Q: What does transition-state theory on r2SCAN+rVV10 (no better than guessing on published processes) give for the initial uptake of bis(cyclopentadienyl)ruthenium after the inhibitor butanethiol (100 Pa; a layer with a one-molecule gap in each cell wherever it stays) on bare TiN(100) versus amorphous SiO2 with 4.1 OH per nm² (precursor at 10 Pa) (remark: this method missed its lab check on sticking probabilities; first steps on ideal surfaces, not a film's selectivity; one patch of a glass that a learned potential made; the limits are for a further step that takes 1 s or no time; the slab has a lower form; this approach missed its lab check on selectivity; uptake on TiN(100) may be too low)?
A: The lower bound of log10 of the TiN(100)-to-SiO₂ uptake-rate ratio at 150 °C is -25.9, the lower bound of log10 of the TiN(100)-to-SiO₂ uptake-rate ratio at 250 °C is -23.0, the lower bound of log10 of the TiN(100)-to-SiO₂ uptake-rate ratio at 350 °C is -19.9, the upper-bound log10 uptake-rate ratio TiN(100)/SiO₂ at 150 °C is -23.3, the upper-bound log10 uptake-rate ratio TiN(100)/SiO₂ at 250 °C is -19.6 and the upper-bound log10 uptake-rate ratio TiN(100)/SiO₂ at 350 °C is -17.1.